* AgCu4Al2 intermetallic (space group I4/mmm), (1 0 0) surface, 6.0 Å thick: r²SCAN (remark: doubtful: the cells may differ in a second way, such as a distortion that only some of them made, so their differences needn't come from the stated change) mean distance to the closest neighbouring atom 2.478 Å, slab thickness d between the centres of the outermost atoms 4.821 Å, closest atom–atom distance 2.418 Å
* SSeSn (space group P6_3mc), ultrathin sheet, 3-layer: r2SCAN+D3(BJ) mean distance to the closest neighbouring atom 2.627 Å, out-of-plane distance between the outermost atoms 15.30 Å, average layer-to-layer distance 6.132 Å
* RhNiCu2 (space group C2/m), (010) surface, 6.4 Å film: PBEsol mean distance to the closest neighbouring atom 2.450 Å, slab thickness d between the centres of the outermost atoms 5.014 Å, closest atom–atom distance 2.389 Å
* Cl2Co2O4Sr3, film with its surfaces parallel to the (101) planes, ≈8 Å thick, Co → Ni substitution at the outermost Co sites: PBEsol mean distance to the closest neighbouring atom 2.246 Å, out-of-plane distance between the outermost atoms 7.279 Å, minimum distance d_min from a substitution site to any atom in the rest of the slab 1.902 Å
* CNSn2Zr4(11-20) slab (space group P-3m1), 5.0 Å thick: r²SCAN mean distance to the closest neighbouring atom 2.377 Å, slab thickness d between the centres of the outermost atoms 3.295 Å, closest atom–atom distance 2.103 Å
* Pt5PdGe2Si (space group Amm2), (010) surface, 5.7 Å film: r²SCAN mean distance to the closest neighbouring atom 2.446 Å, slab thickness d between the centres of the outermost atoms 4.100 Å, closest atom–atom distance 2.442 Å
* SbSe4Ti (space group C2/m), ultrathin sheet, 2-layer: r2SCAN+D3(BJ) mean distance to the closest neighbouring atom 2.593 Å, out-of-plane distance between the outermost atoms 9.215 Å, average layer-to-layer distance 6.072 Å
* Y3Pd3Ag2 (space group P63/mcm), (10-11) surface, 11.0 Å film: PBEsol mean distance to the closest neighbouring atom 2.755 Å, slab thickness d between the centres of the outermost atoms 9.829 Å, closest atom–atom distance 2.680 Å
* Mn2ZnC (manganese zinc carbide) (space group P6_3/mmc), (10-10) surface, 12.2 Å thick: r²SCAN mean distance to the closest neighbouring atom 2.129 Å, slab thickness d between the centres of the outermost atoms 11.48 Å, closest atom–atom distance 1.953 Å
* K2CuNbSe4 (potassium copper niobium selenide) (space group Fddd), (0 1 0) surface, 6.7 Å thick: HSE06 mean distance to the closest neighbouring atom 2.601 Å, slab thickness d between the centres of the outermost atoms 5.314 Å, closest atom–atom distance 2.384 Å
* Y5Bi4S (yttrium bismuth sulfide) (space group I4/m), (1 1 0) surface, 20.4 Å thick: r²SCAN mean distance to the closest neighbouring atom 2.975 Å, slab thickness d between the centres of the outermost atoms 19.63 Å, closest atom–atom distance 2.727 Å
* Br6SeTl2(1 0 1) slab (space group I4/m), 5.9 Å thick: HSE06 mean distance to the closest neighbouring atom 2.739 Å, slab thickness d between the centres of the outermost atoms 3.036 Å, closest atom–atom distance 2.570 Å
* ZrTi3V2C6 (space group C2/m), (100) surface, 13.7 Å film: r²SCAN mean distance to the closest neighbouring atom 2.053 Å, slab thickness d between the centres of the outermost atoms 12.62 Å, closest atom–atom distance 1.894 Å
* MgV4GaC2 (magnesium vanadium gallium carbide) (space group P-6m2), (11-20) surface, 7.3 Å thick: r²SCAN mean distance to the closest neighbouring atom 2.163 Å, slab thickness d between the centres of the outermost atoms 6.158 Å, closest atom–atom distance 1.893 Å
* AsS2 (space group C2), ultrathin sheet, 1L nanosheet: HSE06+D3 mean distance to the closest neighbouring atom 2.173 Å, out-of-plane distance between the outermost atoms 2.719 Å, lattice parameter a 4.289 Å, length of lattice vector b 14.04 Å
* AuC2Cr4Ge(11-20) slab (space group P-6m2), 4.3 Å thick: PBEsol mean distance to the closest neighbouring atom 2.048 Å, slab thickness d between the centres of the outermost atoms 2.959 Å, closest atom–atom distance 1.857 Å
* ScPdAg intermetallic (space group Cmcm), (0 1 0) surface, 13.7 Å thick: r²SCAN mean distance to the closest neighbouring atom 2.780 Å, slab thickness d between the centres of the outermost atoms 11.65 Å, closest atom–atom distance 2.763 Å
* YNiO3 (space group Pnma), (100) surface, 11.0 Å film: r²SCAN mean distance to the closest neighbouring atom 1.960 Å, slab thickness d between the centres of the outermost atoms 10.05 Å, closest atom–atom distance 1.832 Å
* InGaSe3 (indium gallium selenide) (space group P2_1/m), ultrathin sheet, 1L nanosheet: rVV10 mean distance to the closest neighbouring atom 2.514 Å, out-of-plane distance between the outermost atoms 3.392 Å, lattice parameter a 3.945 Å, length of lattice vector b 6.913 Å
* NiAs-type niobium monosulfide(10-10) slab, 8.5 Å thick: r²SCAN mean distance to the closest neighbouring atom 2.438 Å, slab thickness d between the centres of the outermost atoms 7.709 Å, closest atom–atom distance 2.359 Å
* Ti5Se4 (titanium selenide) (space group I4/m), (1 1 0) surface, 6.8 Å thick: r²SCAN mean distance to the closest neighbouring atom 2.566 Å, slab thickness d between the centres of the outermost atoms 4.516 Å, closest atom–atom distance 2.539 Å
* Co2Pt2Cu3 intermetallic (space group C2/m), (1 0 0) surface, 10.2 Å thick: r²SCAN mean distance to the closest neighbouring atom 2.527 Å, slab thickness d between the centres of the outermost atoms 9.444 Å, closest atom–atom distance 2.466 Å
* NiAgCu2Al6 intermetallic (space group Cm), (0 1 0) surface, 4.1 Å thick: r²SCAN mean distance to the closest neighbouring atom 2.460 Å, slab thickness d between the centres of the outermost atoms 2.651 Å, closest atom–atom distance 2.396 Å
* AgInSn (space group R3m), (11-20) surface, 6.7 Å film: r²SCAN mean distance to the closest neighbouring atom 2.796 Å, slab thickness d between the centres of the outermost atoms 5.779 Å, closest atom–atom distance 2.725 Å